| Crystal | Symmetry | System | Method | Remark | Result |
|---|---|---|---|---|---|
| Mo3S5Te | - | I atom occupying a S lattice site (site 3 of 5) in a sheet, 1-in-15 replacement | HSE06 | doubtful | VBM depth below vacuum 4.62 eV |
| ScPd2Ga | Fm-3m, No. 225 | (110) surface plane, 20.0 Å slab | PBEsol | - | calculated energy gap 0.00 eV |
| anti-CdI2-type Ti2O | - | Au atom occupying a Ti lattice site, 5.56% Au substitution | r²SCAN | - | a-axis length 2.958 angstrom; length of lattice vector c 4.873 angstrom; avg. dopant–NN distance (3 neighbors) 2.587 angstrom; relative change in volume per atom 1.692 % |
| LaCo2Ga5 | Immm, No. 71 | (100) surface plane, 7.9 Å slab | r²SCAN+rVV10 | - | density of states within about 0.2 eV of the Fermi energy 0.731 states/eV per atom |
| L12 Au3Cu | - | Hf atom occupying an Au lattice site, 3.7% Hf substitution | HSE06 | - | density of states within about 0.4 eV of the Fermi energy 0.249 states/eV per atom |
| Ba2GeO2Te2 | P2_1/m, No. 11 | (010) surface plane, 6.4 Å slab | PBEsol | - | VBM depth below vacuum 5.06 eV |
| ordered Sn0.125Ge0.875Se0.125Te0.875 | P1, No. 1 | neutral Ge vacancy defect (site 4 of 7), 32-atom supercell | r²SCAN | - | calculated max. energy gap near EF 0.292 eV; calculated electronic gap between occupied and empty levels 0.000 eV |
| Y2PtAl | P4/mmm, No. 123 | neutral Pt on the Al site, vs. pure elements, 32 atoms/cell | r²SCAN | - | E_form -1.46 eV |
| Na4AgI5 | R-3m, No. 166 | neutral I vacancy defect (site 2 of 3), vs. pure elements, 30 atoms/cell | PBEsol | - | E_form 3.59 eV |
| BaMnZnF6 | P312, No. 149 | - | PBEsol | - | calculated max. energy gap near EF 1.826 eV; calculated electronic gap between occupied and empty levels 1.826 eV |
| ordered MgHf0.5Zr0.5Rh2 | P4/mmm, No. 123 | neutral Mg vacancy defect (site 1 of 2), vs. pure elements, 32 atoms/cell | HSE06 | doubtful: it includes the strain energy of another functional's geometry | E_form 2.84 eV |
| Sn5Te6 | C2/m, No. 12 | - | PBEsol | without LO-TO splitting | highest optical phonon frequency at Γ 140 1/cm |